Calculated properties

rhombohedral SrTiN2 [R-3m]
functional: rev-vdW-DF2
remark: doubtful: it includes the strain energy of another functional's geometry
ΔE_f: -1.33 eV per atom

Rb2K3AuO2Te [Pmm2]
functional: r2SCAN
ΔE_f: -1.19 eV per atom

hexagonal AgZn5 [P-62m]
functional: HSE06
ΔE_f: -0.05 eV per atom

monoclinic CuAgGe2N2O2 [Pm]
functional: r2SCAN+D3(BJ)-ATM
ΔE_f: -0.59 eV per atom

ZrSiCSn [P3m1]
functional: LAK
remark: doubtful: it includes the strain energy of another functional's geometry
ΔE_f: 0.54 eV per atom

orthorhombic Ba2Sc2AsP [Imma]
functional: MS-PBEl
remark: doubtful: it includes the strain energy of another functional's geometry
ΔE_f: -0.98 eV per atom

monoclinic AgSO3 [P21/m]
functional: r2SCAN
ΔE_f: -0.58 eV per atom

hexagonal Hf2ZrVN4 [P-6m2]
functional: r2SCAN+D3(BJ)-ATM+SOC
ΔE_f: -1.63 eV per atom

CaVZnF6 [P312]
functional: r2SCAN
ΔE_f: -3.27 eV per atom

cubic PdCu4Sb [F-43m]
functional: SCAN
ΔE_f: -0.03 eV per atom

tetragonal Rh2PtIn [P4/mmm]
functional: LDA
remark: doubtful: it includes the strain energy of another functional's geometry
ΔE_f: -0.22 eV per atom

Mo2VSi6 [C222]
functional: r2SCAN
ΔE_f: -0.45 eV per atom

HfZr2S4Se2 [P-3m1]
functional: rVV10
ΔE_f: -1.57 eV per atom

monoclinic Ca4ZnCuO6 [C2/m]
functional: AM05
remark: doubtful: it includes the strain energy of another functional's geometry
ΔE_f: -2.29 eV per atom

WZrTi2N4 [Pmm2]
functional: r2SCAN
ΔE_f: -1.44 eV per atom

Ru3Al2Si [Cmmm]
functional: SevenNet-l3i5 (machine-learned potential)
ΔE_f: -0.73 eV per atom

orthorhombic La2Cu2Zn [Immm]
functional: PET-OMat-S (machine-learned potential)
ΔE_f: -0.24 eV per atom

tetragonal Hf2TaWC4 [I4/mmm]
functional: r2SCAN
ΔE_f: -0.72 eV per atom

triclinic Fr2Ag3Au3S4 [P-1]
functional: PET-MAD-S 1.6 (machine-learned potential)
remark: doubtful: it relaxed to a cell whose proportions differ from the given one's by over 8%
ΔE_f: -0.54 eV per atom

rhombohedral MnPtBr6 [R-3]
functional: PET-OMat-S (machine-learned potential)
remark: not the ground state
ΔE_f: -0.56 eV per atom

Sr3Al [P4/mmm]
functional: r2SCAN
ΔE_f: -0.06 eV per atom

triclinic Na3LuBrCl5 [P1]
functional: PBEsol
ΔE_f: -1.99 eV per atom

monoclinic SnVS4 [P2/m]
functional: HSE06+D3(BJ)
remark: doubtful: the cell isn't fully relaxed
ΔE_f: -0.78 eV per atom

monoclinic Ba2SrCaO4 [P2/m]
functional: PBEsol
ΔE_f: -2.70 eV per atom

LaPtAs [I41md]
functional: rev-vdW-DF2
ΔE_f: -1.28 eV per atom

CaMgLuWO6 [Cm]
functional: PBEsol
ΔE_f: -2.74 eV per atom

tetragonal WRuIr2 [P4/mmm]
functional: PBEsol
ΔE_f: -0.28 eV per atom

tetragonal NiPdAu2Sn8 [I4/mmm]
functional: r2SCAN
ΔE_f: -0.13 eV per atom

hexagonal ScHBrI [P63mc]
functional: r2SCAN+rVV10
ΔE_f: -1.51 eV per atom

In3Ga2N5 [I-4m2]
functional: WC
remark: doubtful: it includes the strain energy of another functional's geometry
ΔE_f: -0.35 eV per atom

cubic ZrAuCu4 [F-43m]
functional: PET-OMat-S (machine-learned potential)
ΔE_f: -0.28 eV per atom

rhombohedral CaNi3 [R-3m]
functional: PBEsol
ΔE_f: -0.05 eV per atom